First-principles data

When orthorhombic NaHgAsO₄ [Cmcm, No. 63] is calculated with DFT (r2SCAN), the nearest-neighbour As–O distance is 1.68 Å, the nearest-neighbour Hg–O distance is 2.08 Å and the nearest-neighbour Na–O distance is 2.37 Å.

When monoclinic Y₈MgC₄ [C2/m, No. 12] is calculated with DFT (r2SCAN), the nearest-neighbour Y–C distance is 2.48 Å and the nearest-neighbour Y–Mg distance is 3.60 Å.

When Sr2HoPaBi4 [P2/m] is calculated with r2SCAN+rVV10, the nearest-neighbour Pa–Bi distance is 3.10 Å, the nearest-neighbour Ho–Bi distance is 3.15 Å and the nearest-neighbour Sr–Bi distance is 3.36 Å.

We ran r2SCAN+rVV10 on monoclinic KSbOSe [Cc, No. 9] and found that its nearest-neighbour Sb–O distance is 2.00 Å, its nearest-neighbour Sb–Se distance is 2.58 Å and its nearest-neighbour K–O distance is 2.67 Å.